Computed values

MnCo3Ni (Cm) was studied in LDA (remark: doubtful: it includes the strain energy of another functional's geometry), where its energy of mixing from MnNi4 and MnCo4 in the I4/m structure equals 5.765 meV/atom.